Crystal	Symmetry	System	Method	Remark	Result
HgLi2GeS2Se2	No. 42	ε_biax = -1% in the (001) plane	HSE06	-	calculated energy band gap 2.2 eV
AsOF	No. 4	ε_biax = +1% in the (010) plane	PBEsol+D3(BJ)	-	directional harmonic mean hole mass ⟨1/mh*⟩⁻¹ 1.904 m0
Pd4NiRu	No. 38	-	r2SCAN	-	average volume per atom 14 Å³/atom
Ni2FeSe4	No. 12	magnetic moments in a 120° spiral	PBEsol	-	unit cell dimension a 11.55 Å; b-axis lattice constant 3.569 Å; lattice constant c 6.069 Å; calculated density 7.432 g cm⁻³; mean NN distance 2.367 Å
Zn3Hg5Se4Te4	Cm	Cm order with 58% unlike pairs	Stillinger-Weber (force field)	-	average volume per atom 29 Å³/atom
MnBO3	No. 167	-	PET-OMat-S (machine-learned potential)	-	average volume per atom 9 Å³/atom
Mo2Ti	No. 227	-	EAM (force field)	-	average volume per atom 18 Å³/atom
ZnHg2MgSe4	No. 40	-	MACE-MPA-0 (machine-learned potential)	-	isotropic shear modulus μ (Hill approximation) 15.62 GPa; VRH Young's modulus 41.81 GPa; highest Gamma-point phonon wavenumber of the calculated cell 264.6 cm^-1; energy relative to the I-42m ordering 5.571 meV atom⁻¹; Poisson's ratio (Voigt–Reuss–Hill average) 0.339; longitudinal sound velocity vl (polycrystalline) 3.275 km/s
Ba4Ta2O9	P63/m	at 12 GPa	HSE06	-	calculated energy band gap 5.4 eV
selenium dioxide	No. 26	ε_biax = +1% in the (010) plane	DSH	-	calculated energy band gap 6.4 eV
In5AgAu3	No. 119	-	WC	doubtful: it includes the strain energy of another functional's geometry	E_form -0.2 eV atom⁻¹
C4H6N4O3Se2	No. 2	ε_biax = -1.6% in the (100) plane	rVV10	-	strain energy 0.473 meV atom⁻¹; mean in-plane stress σ∥ (positive = tensile) -0.412 GPa
PdCoRuV	No. 47	-	r2SCAN	-	average volume per atom 13 Å³/atom
Al5P2AsSb2	No. 160	ordering with R3m symmetry, 21% of pairs unlike	PBEsol	-	E − E(R3m order, 29% unlike pairs) -0.255 meV atom⁻¹
Ru3CoW	No. 8	-	PBEsol	-	average volume per atom 13 Å³/atom
normal spinel magnesium aluminate	-	uniaxial [111] strain of +1.5%	r2SCAN+D3(BJ)	-	median of the energy distribution of optical transitions 13.89 eV; strain energy 2.355 meV atom⁻¹; σ (uniaxial, tension positive) 5.676 GPa
Al2In4P3As3	No. 156	-	r2SCAN	-	electron band mass 0.09 m0
Ga4BP5	R3m	at 3 GPa	PBEsol	-	electron band mass 0.25 m0
Ag2Ni5Sb	No. 139	-	PBEsol	-	near-Fermi-level density of states (DOS, window half-width ≈ 0.2 eV) 0.722 states/eV per atom; isotropic shear modulus μ (Hill approximation) 60.33 GPa; VRH Young's modulus 162.4 GPa; elastic stiffness c11 243.5 GPa; elastic stiffness c12 122.7 GPa; elastic stiffness c13 160.0 GPa
ordered AlAs0.25Sb0.75	No. 121	-	vdW-DF-C09	-	lowest Γ-point phonon frequency excluding acoustic modes (imaginary reported as negative) 66.08 cm^-1
HfZrPt2AlBi	I-4	+2% uniaxial strain along [001]	PBEsol	-	electron band mass 0.67 m0
lapieite (NiCuSbS3)	-	ε_biax = -1% in the (001) plane	r2SCAN	-	average volume per atom 18 Å³/atom
AgMnO2	P-1	-	LDA+U	-	net magnetization 0.0 μ_B/atom
Ga5NPAs3	No. 1	ordering with P1 symmetry, 40% of pairs unlike	PET-OMat-S (machine-learned potential)	-	E − E(Cm order, 42% unlike pairs) 3.199 meV atom⁻¹
Ti3Co3Si2Ge	P-6	-	MACE-MPA-0 (machine-learned potential)	without LO-TO splitting	highest-frequency Γ mode without LO–TO splitting 410 cm^-1
AlPtTcTi	No. 216	-	PET-OMat-S (machine-learned potential)	-	bulk modulus K 199 GPa
Mg6Ba2Si2Ge	No. 44	-	LDA	doubtful: it includes the strain energy of another functional's geometry	E_form -0.3 eV atom⁻¹
pentatungsten trisilicide	No. 140	ε_biax = +1.6% in the (110) plane	MS-B86bl	-	near-Fermi-level density of states (DOS, window half-width ≈ 0.4 eV) 0.591 states/eV per atom
ReRa2LiO6	No. 225	-	DSH	-	calculated energy band gap 4.1 eV
AuCdAlTe3	Cm	-	r2SCAN50	-	calculated energy band gap 3.0 eV
calcium iridate	No. 182	ε_biax = +1% in the (0001) plane	r2SCAN	-	out-of-plane strain ε⊥ for the (0001) orientation -0.547 %
ZnAu2Sc	No. 225	-	PET-MAD-S 1.6 (machine-learned potential)	-	longitudinal sound velocity vl (polycrystalline) 3.386 km/s; polycrystalline shear wave velocity 1.415 km/s; θD from the mean sound velocity 184.2 K